Within PBEsol, the band of the in-plane vibration of H bonded to three Ir (the higher in wavenumber of 2 such; one mode per cell) at the reacting site before the step NMe2* + H* → HNMe2 (earlier: HNMe2 dissociates at a bond to H) on bare Ir(111) (1.0 nm² cell) (remark: such values missed their lab check in r2SCAN+rVV10) is found to have a harmonic wavenumber of 777 cm-1.

The reaction Si-O + H2O → Si-OH + H-O of one molecule with one Si-O bond in TiSi₂O₆ glass (single site picked for low TS energy, d(Si–O) = 1.61 Å, attacked Si coordination 4 O, leaving O coordination 1 Si + 2 Ti, angles to the bond at that O = 111°, 138°) was studied in PBE0-D3(BJ) on r2SCAN+rVV10 geometries (remark: not checked against measurements; a learned potential made the glass; other bonds change too; the search is unsure in glasses with a metal; counted from a lower form of the glass), where its energy of the molecule beside the bond before it reacts (relative to the free gas and the empty glass) equals -1.01 eV.

Within ωB97X-D3(BJ), the gas-phase oxidative addition NbHCp2 + H2O → NbH2Cp2(OH) is found to have a O-H distance (broken bond, in the product) of 2.36 Å, a O-H Mayer bond order (broken bond, in the product) of 0.00, a Nb-O distance (new bond in the product) of 2.04 Å, a Nb-O Mayer bond order (new bond in the product) of 0.93, a Nb-H distance (new bond in the product) of 1.74 Å and a Nb-H Mayer bond order (new bond in the product) of 0.88.

The band of the antisymmetric C-H stretch of CH2 bonded to C and N (3 modes per cell) at the reacting site after the step Si-H* + Hf(NEt2)4 → Si-Hf(NEt2)3* + HNEt2 on (2×1)-reconstructed Si(100) surface with each dimer atom capped by a single H (cell area 1.2 nm²) was studied in PBEsol (remark: the product may have lower forms), where its harmonic wavenumber (intensity-weighted mean) equals 2884 cm-1.

Within r2SCAN+rVV10, the band of the Si-O stretch of OH bonded to Si (mixed with the bend of OH bonded to Si; motion of the slab's own bonds; the higher in wavenumber of 2 such; one mode per cell) at the reacting site before the step O-MoOCl3* + H2S → O-MoOCl2(SH)* + HCl (earlier: MoOCl4 binds at O-H and loses Cl as HCl) on α-cristobalite SiO₂(101) with a single-silanol density of 4.9 nm⁻² (cell area 1.6 nm²) (remark: such values missed their lab check in r2SCAN+rVV10) is found to have a harmonic wavenumber of 941 cm-1.

a shorted metal-ferroelectric-metal structure of Pca2_1 Hf₀.₅Zr₀.₅O₂(111) with Ru(0001) as top and bottom electrodes (6 cation planes thick, ordered alloy, hcp Ru strained to fit the film, abrupt single-domain model, polarization counted from cubic fluorite, with Ta in place of the metal of the electrode's first plane at its top interface, at the bottom electrode) was studied in r2SCAN+rVV10 (remark: this method missed its lab check; an electrode reconstructed; includes any change in the interface's bonding), where its change in the electron barrier on polarization switching (pointing away from the electrode minus toward it) equals -0.29 eV and its effective screening length equals -0.038 Å.

A C atom (in C3H10NSi; bonded to 3 H and Si; one of 3 alike) of reacted SiMe3(NHSiMe3) (split into C3H9Si (on Si) and C3H10NSi (on Si)) on bare Pnma-NiSi(010) (shortest cell edge along b) (surface coverage 0.44 nm⁻²) was studied in RPBE ΔSCF on r2SCAN+rVV10 geometries (remark: not checked against measurements; the thin slab distorts; the surface is metastable, as it has a lower form; other products may be lower; a charge-transfer final state, so the main line may lie higher), where its core-level C 1s binding-energy shift (relative to C bonded to 3 H and Si in gaseous SiMe3(NHSiMe3), after adding the adsorbate-free surface's work function) equals -0.63 eV.

Within r2SCAN+rVV10, Te on Se's site in GeAsSe in Pnna is found to have a Bader charge of the Te atom (defect charge 0) of -0.21 e.

Within r²SCAN, a Bi substitutional adjacent to a P substitutional (Bi_{Ge}–P_{Ge}) in diamond-cubic germanium in Fd-3m, No. 227 (C3v-symmetric defect of charge 0, computed at the measured unit-cell dimensions) is found to have a mean distance from P to 3 Ge neighbours (for the defect's P, 64-site cell, one k-point) of 2.360 Å and a net spin moment of 0 μB.

a Si dangling bond (backed by three O) near the interface of SiO2 on Si0.5Ge0.5(001) strained to Si (3.6 Å into the amorphous SiO2 from interface 2, total charge 0, reaction: Si-H + HF → Si-F + H2) was studied in HISS (remark: one path at one site in one model; the reactants have a lower arrangement; not checked against measurements), where its energy of the initial state relative to the neutral passivated site alone and HF in the gas equals 0.20 eV.

Within rev-vdW-DF2, the CH₂CHCH/IrAl(110) adsorption system (Al/Ir-terminated, 3.9 Al/nm² preadsorbed) (surface cell area 1.02 nm²) (remark: this method missed its lab check on clean surfaces) is found to have a formation energy (against CH4(g) and H2(g)) of 1.96 eV and a change in adsorption energy from the clean surface (positive if weaker) of -0.84 eV.

Within HSE06, Li at the Zn position adjacent to Na at the Zn position (Li_{Zn}–Na_{Zn}) in wurtzite zinc oxide (charge -1, spin 1/2, about C1 symmetry, nucleus: Zn with 4 O at 1.95 to 1.99 Å, 1.99 Å from the atom with the most spin) is found to have a quadrupole coupling eQVzz/h of ⁶⁷Zn of 14.6 MHz, a field-gradient asymmetry η of 0.16, a net spin on the atom (in its Voronoi cell) of 0.005 electrons, a net s spin on the atom (in its PAW sphere) of -0.005 electrons, a net p spin on the atom (in its PAW sphere) of -0.008 electrons and a net d spin on the atom (in its PAW sphere) of 0.017 electrons.